First-principles data

A pair made of Cu in an interstitial position and Hf-site Mg in monoclinic hafnium dioxide in P21/c (charge -1, atom: Cu with 5 O at 2.04 to 2.16 Å, 1 Mg at 2.41 Å and 1 Hf at 2.70 Å, part of the defect) was studied in HSE06 ΔSCF on r2SCAN geometries (remark: such values missed their lab check, which had only other elements), where its Cu 2p XPS chemical shift vs. Cu on the Hf site (q = -3) equals 1.93 eV.